Q: What does LAK on r²SCAN geometries give for an O atom (bonded to 2 In, 1 Ga and 1 Zn; 3.93 Å from the defect) at interstitial H (charge -1; as H on metal; nearest metals In at 1.7 Å, Zn at 3.0 Å, Ga at 3.2 Å, Zn at 3.4 Å and Zn at 3.5 Å) in amorphous InGaZnO4 (cooled at 270 K/ps) (remark: such values missed their lab check; a learned potential made the glass; usually not the lowest form at this charge)?
A: The NQCC C_Q for ¹⁷O is 1.63 MHz.

Q: What does LAK on r²SCAN geometries give for an O atom (bonded to 2 In and 2 Zn; 2.41 Å from the defect) at interstitial H (charge +1; as a hydroxyl; nearest metals Zn at 2.4 Å, Zn at 2.6 Å, In at 2.7 Å, In at 2.9 Å and Zn at 3.0 Å) in amorphous InGaZnO_x (In/Ga/Zn molar ratio 5/1/6) (remark: such values missed their lab check; a learned potential made the glass)?
A: The NQCC C_Q for ¹⁷O is -3.85 MHz.

Task: estimate the r²SCAN with semicore states result for an O atom (bonded to 3 In and 1 Ga at 1.93 to 2.29 Å) (the higher in coupling of 2 such) in a-In-Ga-O (cation ratio In:Ga = 2:1) (quenched, defect-free, sample ID 2) (remark: such values missed their lab check; a learned potential made the glass).
Answer: NQCC C_Q for ¹⁷O 1.89 MHz

Task: estimate the LAK on r²SCAN geometries result for an O atom (bonded to 1 In and 3 Zn; 3.29 Å from the defect) at interstitial H (charge -1; as a hydroxyl; nearest metals Zn at 2.5 Å, Zn at 2.5 Å, In at 2.5 Å, Zn at 2.6 Å and Zn at 2.8 Å) in a-In-Zn-O (cation ratio In:Zn = 1:2) (remark: such values missed their lab check; a learned potential made the glass; metals trap two of the electrons, and in HSE06 such forms are almost never as stable as charge +1).
Answer: NQCC C_Q for ¹⁷O 1.65 MHz

Q: What does r2SCAN give for an O atom (bonded to 1 In and 3 Zn; 2.78 Å from the defect) at interstitial H (charge +1; as a hydroxyl; nearest metals Zn at 2.4 Å, Zn at 2.5 Å, Zn at 2.5 Å, Zn at 2.5 Å and In at 2.6 Å) in a-In-Zn-O (cation ratio In:Zn = 1:3) (remark: such values missed their lab check; a learned potential made the glass)?
A: The NQCC C_Q for ¹⁷O is 4.73 MHz and the electric-field-gradient (EFG) asymmetry η is 0.54.

Task: estimate the LAK on r²SCAN geometries result for an O atom (bonded to 3 Ga and 1 Zn at 1.95 to 2.25 Å) in a-Ga-Zn-O (cation ratio Ga:Zn = 5:1) (quenched, defect-free, sample ID 1) (remark: such values missed their lab check; a learned potential made the glass; the sign means little, as η is near 1).
Answer: NQCC C_Q for ¹⁷O -2.60 MHz

Task: estimate the HSE06 on r²SCAN geometries result for an O atom (bonded to 1 In and 2 Ga; to 1 In, 2 Ga and 1 Zn without the defect; 3.78 Å from the defect) at an O vacancy holding one H (charge -1; as H on metal; the missing O was bonded to 2 Ga and 1 Zn; nearest metals Zn at 1.2 Å, Ga at 1.8 Å, Ga at 2.2 Å, Zn at 3.1 Å and Zn at 3.6 Å) in amorphous InGaZnO_x (In/Ga/Zn molar ratio 1/3/2) (remark: such values missed their lab check; a learned potential made the glass; metals trap two of the electrons, and in HSE06 such forms are almost never as stable as charge +1; includes a lasting rearrangement of the glass).
Answer: NQCC C_Q for ¹⁷O 4.11 MHz

Q: What does r²SCAN with semicore states give for an O atom (bonded to 2 Ga and 2 Zn at 1.84 to 2.24 Å) in amorphous InGaZnO_x (In/Ga/Zn molar ratio 1/1/2) (quenched, defect-free, sample ID 4) (remark: such values missed their lab check; a learned potential made the glass)?
A: The NQCC C_Q for ¹⁷O is -3.12 MHz.

Task: estimate the HSE06 on r²SCAN geometries result for an O atom (bonded to 4 In; 2.88 Å from the defect) at interstitial H (charge -1; as H on metal; nearest metals In at 1.9 Å, In at 2.1 Å, In at 2.9 Å, In at 3.0 Å and Zn at 3.4 Å) in amorphous InGaZnO_x (In/Ga/Zn molar ratio 4/1/1) (remark: such values missed their lab check; a learned potential made the glass; usually not the lowest form at this charge).
Answer: NQCC C_Q for ¹⁷O -2.57 MHz

Q: What does LAK on r²SCAN geometries give for an O atom (bonded to 2 In and 1 Ga; to 3 In and 1 Ga without the defect; 2.10 Å from the defect) at interstitial H (charge -1; as a hydroxyl; nearest metals Ga at 2.4 Å, In at 2.5 Å, In at 2.8 Å, Ga at 2.9 Å and Ga at 3.0 Å) in a-In-Ga-O (cation ratio In:Ga = 1:2) (remark: such values missed their lab check; a learned potential made the glass; it may ionize in a larger cell; metals trap two of the electrons, and in HSE06 such forms are almost never as stable as charge +1)?
A: The NQCC C_Q for ¹⁷O is 2.28 MHz.

Q: What does HSE06 on r²SCAN geometries give for an O atom (bonded to 4 In; 3.12 Å from the defect) at interstitial H (charge -1; as a hydroxyl; nearest metals In at 2.7 Å, In at 2.8 Å, In at 2.9 Å, In at 3.0 Å and Zn at 3.1 Å) in amorphous In-Ga-Zn oxide (In:Ga:Zn = 3:1:1) (remark: such values missed their lab check; a learned potential made the glass; metals trap two of the electrons, and in HSE06 such forms are almost never as stable as charge +1; includes a lasting rearrangement of the glass)?
A: The NQCC C_Q for ¹⁷O is -2.86 MHz.

Task: estimate the LAK on r²SCAN geometries result for an O atom (of a hydroxyl; neighbours Ga at 2.01 Å (which has 5 O), Ga at 2.11 Å (6 O), In at 2.25 Å (5 O); H at 0.991 Å; 0.99 Å from the defect) at an O vacancy holding two H (charge +2; as one H on metal and a hydroxyl; the missing O was bonded to 3 Ga; nearest metals Ga at 1.8 Å, Ga at 2.4 Å, Ga at 2.8 Å, Ga at 2.9 Å and Ga at 3.1 Å) in amorphous In-Ga-Zn oxide (In:Ga:Zn = 1:4:1) (remark: such values missed their lab check; a learned potential made the glass).
Answer: NQCC C_Q for ¹⁷O -4.27 MHz and electric-field-gradient (EFG) asymmetry η 0.58

Task: estimate the r2SCAN result for an O atom (bonded to 1 In and 2 Zn; 2.79 Å from the defect) at interstitial H (charge -1; as H on metal; nearest metals In at 1.9 Å, In at 2.0 Å, Zn at 2.5 Å, Ga at 2.7 Å and Zn at 3.1 Å) in amorphous In-Ga-Zn oxide (In:Ga:Zn = 2:2:1) (remark: such values missed their lab check; a learned potential made the glass; usually not the lowest form at this charge; includes a lasting rearrangement of the glass).
Answer: NQCC C_Q for ¹⁷O 5.44 MHz and electric-field-gradient (EFG) asymmetry η 0.46

Q: What does LAK on r²SCAN geometries give for an O atom (bonded to 3 In; 3.28 Å from the defect) at an O vacancy (charge +2; the missing O was bonded to 3 In and 1 Zn; nearest metals In at 2.1 Å, Zn at 2.1 Å, In at 2.3 Å, In at 2.7 Å and In at 3.3 Å) in amorphous InGaZnO_x (In/Ga/Zn molar ratio 2/1/2) (remark: such values missed their lab check; a learned potential made the glass)?
A: The NQCC C_Q for ¹⁷O is 5.63 MHz.

Task: estimate the r2SCAN result for an O atom (bonded to 1 Ga and 3 Zn; 2.58 Å from the defect) at an O vacancy holding two H (charge 0; as two H on metals; the missing O was bonded to 1 Ga and 3 Zn; nearest metals Zn at 1.6 Å, Ga at 1.9 Å, Zn at 1.9 Å, Zn at 3.0 Å and Zn at 3.2 Å) in a-Ga-Zn-O (cation ratio Ga:Zn = 1:2) (remark: such values missed their lab check; a learned potential made the glass).
Answer: NQCC C_Q for ¹⁷O -2.36 MHz and electric-field-gradient (EFG) asymmetry η 0.57

Task: estimate the HSE06 on r²SCAN geometries result for an O atom (bonded to 2 Ga and 2 Zn at 1.87 to 2.25 Å) in amorphous In-Ga-Zn oxide (In:Ga:Zn = 1:1:4) (defect-free, quenched sample 2) (remark: such values missed their lab check; a learned potential made the glass).
Answer: NQCC C_Q for ¹⁷O 4.01 MHz

Q: What does HSE06 on r²SCAN geometries give for an O atom (bonded to 4 In; 2.79 Å from the defect) at interstitial H (charge -1; as a hydroxyl; nearest metals In at 2.6 Å, In at 2.7 Å, In at 3.0 Å, In at 3.1 Å and In at 3.2 Å) in In2O3 in the amorphous state (remark: such values missed their lab check; a learned potential made the glass; it may ionize in a larger cell; metals trap two of the electrons, and in HSE06 such forms are almost never as stable as charge +1; includes a lasting rearrangement of the glass)?
A: The NQCC C_Q for ¹⁷O is 1.94 MHz.

Q: What does r2SCAN give for an O atom (bonded to 1 In and 2 Ga; 2.86 Å from the defect) at interstitial H (charge -1; as H on metal; nearest metals In at 1.9 Å, In at 1.9 Å, Ga at 2.8 Å, Ga at 2.9 Å and In at 3.2 Å) in amorphous InGaZnO_x (In/Ga/Zn molar ratio 4/2/3) (remark: such values missed their lab check; a learned potential made the glass; usually not the lowest form at this charge)?
A: The NQCC C_Q for ¹⁷O is 5.38 MHz and the electric-field-gradient (EFG) asymmetry η is 0.18.

Q: What does r2SCAN give for an O atom (bonded to 1 Ga and 2 Zn; 3.09 Å from the defect) at interstitial H (charge -1; as H on metal; nearest metals Ga at 1.6 Å, Ga at 2.2 Å, Ga at 3.0 Å, Zn at 3.1 Å and Zn at 3.3 Å) in amorphous Ga-Zn oxide (Ga:Zn = 1:1) (remark: such values missed their lab check; a learned potential made the glass; usually not the lowest form at this charge)?
A: The NQCC C_Q for ¹⁷O is -3.22 MHz and the electric-field-gradient (EFG) asymmetry η is 0.49.

Q: What does HSE06 on r²SCAN geometries give for an O atom (bonded to 3 Ga at 1.85 to 1.96 Å) (the lower in coupling of 2 such) in Ga2O3 in the amorphous state (quenched, defect-free, sample ID 2) (remark: such values missed their lab check; a learned potential made the glass; the sign means little, as η is near 1)?
A: The NQCC C_Q for ¹⁷O is 3.76 MHz.

Q: What does LAK on r²SCAN geometries give for an O atom (bonded to 2 In and 2 Zn; 2.31 Å from the defect) at an O vacancy (charge +2; the missing O was bonded to 3 In and 1 Zn; nearest metals Zn at 2.3 Å, In at 2.3 Å, In at 2.4 Å, In at 2.7 Å and Zn at 3.1 Å) in amorphous In-Ga-Zn oxide (In:Ga:Zn = 10:1:1) (remark: such values missed their lab check; a learned potential made the glass)?
A: The NQCC C_Q for ¹⁷O is 0.94 MHz.

Q: What does LAK on r²SCAN geometries give for an O atom (bonded to 3 In and 1 Zn; 3.56 Å from the defect) at interstitial H (charge -1; as a hydroxyl; nearest metals In at 2.6 Å, In at 2.6 Å, Ga at 2.7 Å, Zn at 2.8 Å and In at 3.1 Å) in amorphous InGaZnO_x (In/Ga/Zn molar ratio 3/1/2) (remark: such values missed their lab check; a learned potential made the glass; it may ionize in a larger cell; metals trap two of the electrons, and in HSE06 such forms are almost never as stable as charge +1)?
A: The NQCC C_Q for ¹⁷O is 2.18 MHz.

Task: estimate the LAK on r²SCAN geometries result for an O atom (bonded to 2 In and 2 Zn; 3.11 Å from the defect) at an O vacancy (charge +2; the missing O was bonded to 4 Zn; nearest metals Zn at 1.9 Å, Zn at 2.3 Å, Zn at 2.3 Å, Zn at 2.6 Å and Zn at 3.1 Å) in amorphous In-Zn oxide (In:Zn = 1:5) (remark: such values missed their lab check; a learned potential made the glass; the sign means little, as η is near 1).
Answer: NQCC C_Q for ¹⁷O -2.55 MHz

Task: estimate the HSE06 on r²SCAN geometries result for an O atom (bonded to 3 In and 1 Zn; 3.12 Å from the defect) at an O vacancy holding one H (charge -1; as H on metal; the missing O was bonded to 3 In and 1 Zn; nearest metals Zn at 1.9 Å, In at 2.2 Å, In at 2.2 Å, In at 2.8 Å and Zn at 3.5 Å) in amorphous InGaZnO_x (In/Ga/Zn molar ratio 2/1/1) (remark: such values missed their lab check; a learned potential made the glass; it may ionize in a larger cell; metals trap two of the electrons, and in HSE06 such forms are almost never as stable as charge +1).
Answer: NQCC C_Q for ¹⁷O 2.00 MHz